Q: What does DFT (r2SCAN) give for ZrO<sub>2</sub> in P4<sub>2</sub>/nmc (tetragonal structure, in shear on (010) along [100], other stresses relaxed) (remark: past the first instability in r2SCAN)?
A: The distance between the Zr-O neighbours that the load stretches most (at 22.8% shear strain) is 2.906 Å and the distance between the Zr-O neighbours that the load stretches most (at 24.5% shear strain) is 3.084 Å.